HSE06+D3(BJ) run on interstitial hydrogen near the interface between amorphous HfO2 and monolayer WS2, inside the amorphous HfO2 film, 4.3 Å off interface 1, +1 state bonded to 1 hafnium and 1 oxygen, -1 state bonded to 2 hafnium (remark: one site in one model; one charge is only metastable; its depth differs with its charge; this method missed its lab check) finished: defect level (+1/-1) above the valence band edge of monolayer WS2 = 2.36 eV, EC − ε(+1/-1) for monolayer WS2 = -0.29 eV, E(+1/-1) − EV, with EV of amorphous HfO2 = 3.65 eV, trap level (+1/-1) below EC of a-HfO2 = 1.91 eV